DFT results

LiAg2(BF4)F2 (P1) by hybrid DFT (HSE06) → theoretical electronic band gap 3.59 eV